DFT results

NbV3O10 (P1, no. 1) by GW (G0W0 from r²SCAN) => calculated electronic band gap 3.02 eV
Ba2Fe2OSe2F2 (I4/mmm), (100) surface, 8.2 Å film by DFT (PBEsol) => calculated electronic band gap 0.00 eV
Cr2HfVN4 (R3m) by DFT (PBEsol) (remark: doubtful) => calculated electronic band gap 0.00 eV
Sc3Zn2Ga (P4/mmm) by HSEsol => calculated electronic band gap 0.00 eV
Cr3CoTe8 (C2/m, no. 12), sheet, thickness of 2 layers by hybrid DFT (HSE06) => calculated electronic band gap 0.00 eV
Ba3RaTe4 (Pm-3m, no. 221) by HSEsol+SOC => calculated electronic band gap 1.89 eV
indium sulfide (Cm, no. 8) by DFT (LDA) => calculated electronic band gap 1.17 eV; vs experiment: In2S3 (β, I41/amd): band gap = 2.0 eV
Li5ZnCu (C2, no. 5) by HSE12 => calculated electronic band gap 0.00 eV
Hf3Au2CuAl3 (P-62m, no. 189), (10-10) face, 17.5-Å-thick slab by HISS => calculated electronic band gap 0.00 eV
Mo4Cr5 (I4/mmm, no. 139) by HSEsol => calculated electronic band gap 0.00 eV
NbRhAu (I4mm, no. 107), (110) face, 11.9-Å-thick slab by hybrid DFT (HSE06) => calculated electronic band gap 0.00 eV
InGaS2 (P63mc), sheet, 2 layers by HSE06@PBE => calculated electronic band gap 2.28 eV
CaMgYZn, (110) film, about 10 Å thick, with lithium in place of the outermost calcium by hybrid DFT (HSE06) => calculated electronic band gap 0.00 eV
Ag2V3S6Se (P-62m, no. 189), (10-10) face, 4.7-Å-thick slab by hybrid DFT (HSE06) => calculated electronic band gap 0.00 eV
C14 Mg2Lu, (10-10) face, 5.1-Å-thick slab by hybrid DFT (HSE06) => calculated electronic band gap 0.00 eV
TiTaB3 (Cmcm, no. 63), (001) face, 7.7-Å-thick slab by hybrid DFT (HSE06) => calculated electronic band gap 0.00 eV
LiFeO3 (Pnna), (100) surface, 7.1 Å film by hybrid DFT (HSE06) (remark: not the ground state) => calculated electronic band gap 0.91 eV
hexagonal zirconium monoxide (P-62m, no. 189), (10-11) face, 10.4-Å-thick slab by HSE12 => calculated electronic band gap 0.00 eV
Fe5Co (P-3m1, no. 164), (11-20) face, 5.9-Å-thick slab by HSE12s => calculated electronic band gap 0.00 eV
Na6CdGe2 (C2/m, no. 12), (010) face, 7.8-Å-thick slab by r²SCAN+SOC => calculated electronic band gap 0.00 eV
HfZr2 (P6/mmm, no. 191) by hybrid DFT (HSE06) => calculated electronic band gap 0.00 eV; vs experiment: HfZr2 (phase not stated): band gap = 0 eV (a metal, no gap)
Ga2Al2TeSeS2 (Pm, no. 6) by HSE06+D3 => calculated electronic band gap 1.90 eV
MnPt3Cu (Cmcm, no. 63), (001) face, 3.9-Å-thick slab by hybrid DFT (HSE06) (remark: not the ground state) => calculated electronic band gap 0.00 eV
Ta2Se3 (P21/m, no. 11), (110) face, 8.9-Å-thick slab by DFT (r2SCAN) => calculated electronic band gap 0.24 eV